First-principles data

Compound & Symmetry & System & Theory & Remark & Result \\
\hline
low quartz (SiO₂) & - & boron-phosphorus pair (B_Si–P_Si), charge +1, C1 symmetry, local vibrational mode: the highest of 2, in a phonon gap & r²SCAN & its lab check passed, but had no case like this & Δω_harm (¹¹B→¹⁰B at defect B) 10.0 cm-1; change in harmonic vibrational frequency on ¹⁸O labelling of one ¹⁶O lying 1.44 Å from the B of the defect -33.9 cm-1 \\
diamond cubic Si & Fd-3m & B on Si's site next to Ge on Si's site, charge -1, C3v symmetry, local vibrational mode: the highest of 2, 2-fold degenerate & r²SCAN & - & Δω_harm (¹¹B→¹⁰B at defect B) 24.5 cm-1 \\
4H-SiC & - & chlorine-hydrogen pair (Cl_C–Hᵢ), 4H polytype, charge +2, Cs symmetry, local vibrational mode: the 2nd highest of 3, a bend or wag of H across its bond to Si & r²SCAN & the structure may be metastable in r2SCAN & H→D isotope shift of the defect's harmonic vibrational frequency -362.6 cm-1; harmonic isotopic frequency ratio ω_H/ωD (D substituted for the H atom of the defect) 1.349 \\
wurtzite GaN & - & interstitial nitrogen, charge 0, Cs symmetry, local vibrational mode: the 3rd highest of 4, in a phonon gap & r²SCAN & its lab check passed, but had no case like this & ν_harm(¹⁵N) − ν_harm(¹⁴N) for isotopic substitution of the defect N -6.6 cm-1; change in harmonic vibrational wavenumber when one ¹⁴N lying 1.35 Å from the defect's nitrogen is replaced by ¹⁵N -4.2 cm-1 \\
monoclinic HfO2 & P21/c & C on O's site next to Y on Hf's site, charge +3, at a 3-fold site of O, C1 symmetry, local vibrational mode: the 2nd highest of 2 & r²SCAN & its lab check passed, but had no case like this & ¹²C→¹³C isotope shift of the harmonic frequency for the defect's C atom -27.4 cm-1; change in harmonic vibrational frequency on ¹⁸O labelling of one ¹⁶O lying 1.29 Å from the C of the defect -26.3 cm-1 \\
alpha-Al₂O₃ & #167 & carbon-carbon pair (C_Al–C_Al), charge +2, Ci symmetry, local vibrational mode: the 4th highest of 6, shared by the defect's C and C & r²SCAN & its lab check passed, but had no case like this & Δω_harm (¹²C→¹³C at both defect C atoms) -38.9 cm-1 \\